Computed values

Compound, Symmetry, Case, Theory, Result
Al2In2PAsSb2, Fmm2, -2% uniaxial strain along [100], HSE06, longest distance from P to its first shell of neighbours 2.582 Å; mean transverse strain 0.503 %
BGa₂P₃, "Cmc2₁, no. 36", +1.5% uniaxial strain along [010], r2SCAN, longest distance from P to its first shell of neighbours 2.054 Å; mean transverse strain -0.252 %
Al₂As₂In₃P₃, "Imm2, no. 44", +2% biaxial strain in the (001) plane, HSE06, longest distance from P to its first shell of neighbours 2.567 Å; strain normal to the (001) plane -2.140 %
AgPS, Pnma, -1.2% biaxial strain in the (001) plane, r2SCAN, longest distance from P to its first shell of neighbours 2.406 Å; strain normal to the (001) plane 1.253 %
At₃Ca₅P₃Sr, "Cm, no. 8", at 3 GPa, r2SCAN, longest distance from P to its first shell of neighbours 2.945 Å; change in volume -7.252 %
MoP₂, "C2/m, no. 12", at 12 GPa, r2SCAN, longest distance from P to its first shell of neighbours 2.727 Å; change in volume -5.633 %
Al₃As₄GaIn₂P₂, "Cm, no. 8", at 2 GPa, HSE06, longest distance from P to its first shell of neighbours 2.536 Å; change in volume -2.583 %
NbP2, C2/m, -1% biaxial strain in the (001) plane, r2SCAN, longest distance from P to its first shell of neighbours 2.857 Å; strain normal to the (001) plane 0.713 %
Li₃PSe₄, "Pmn2₁, no. 31", -, r2SCAN, longest distance from P to its first shell of neighbours 2.217 Å
P₂W, "Cmc2₁, no. 36", +2% biaxial strain in the (001) plane, r2SCAN, longest distance from P to its first shell of neighbours 2.167 Å; strain normal to the (001) plane -1.254 %
Au₂Cs₃P₂Rb, "Pm, no. 6", -3% biaxial strain in the (001) plane, r2SCAN, longest distance from P to its first shell of neighbours 2.402 Å
α-BaHfO₈P₂, -, +1.5% uniaxial strain along [001], r2SCAN, longest distance from P to its first shell of neighbours 1.552 Å; mean transverse strain -0.359 %
Al₃As₃In₂P₂, "Imm2, no. 44", at 2 GPa, r2SCAN, longest distance from P to its first shell of neighbours 2.518 Å; change in volume -2.552 %
PdP2, C2/c, -2.4% uniaxial strain along [001], HSE06, longest distance from P to its first shell of neighbours 2.333 Å; mean transverse strain 0.693 %
Al₄P₃Sb, "Amm2, no. 38", -1.2% uniaxial strain along [100], r2SCAN, longest distance from P to its first shell of neighbours 2.452 Å; mean transverse strain 0.288 %
black P, Cmce, -0.75% uniaxial strain along [100], r2SCAN+D3(BJ), longest distance from P to its first shell of neighbours 2.248 Å; mean transverse strain 0.306 %
AsN₆PZn₄, "Cm, no. 8", +1% biaxial strain in the (010) plane, r2SCAN, longest distance from P to its first shell of neighbours 1.727 Å; strain normal to the (010) plane -0.672 %
Al₂In₂N₃P, "Cm, no. 8", +1% uniaxial strain along [001], r2SCAN, longest distance from P to its first shell of neighbours 2.412 Å; mean transverse strain -0.281 %
Ba₄PPt, "P2/m, no. 10", -0.5% biaxial strain in the (010) plane, r2SCAN, longest distance from P to its first shell of neighbours 3.174 Å
BaNbO₈P₂, "C2/m, no. 12", +2.25% uniaxial strain along [100], r2SCAN, longest distance from P to its first shell of neighbours 1.551 Å; mean transverse strain -0.373 %
Al₃AsGa₂P₄, "Imm2, no. 44", at 4 GPa, HSE06, longest distance from P to its first shell of neighbours 2.345 Å; change in volume -4.151 %
AsB₃PSb, "Imm2, no. 44", at 3 GPa, r2SCAN, longest distance from P to its first shell of neighbours 2.015 Å; change in volume -2.111 %
C₄F₁₂P₂, "P1̄, no. 2", at 1 GPa, r2SCAN+D3(BJ), longest distance from P to its first shell of neighbours 1.910 Å; change in volume -7.434 %
In₅P₄Sb, "Cm, no. 8", +3% uniaxial strain along [100], r2SCAN, longest distance from P to its first shell of neighbours 2.623 Å; mean transverse strain -0.679 %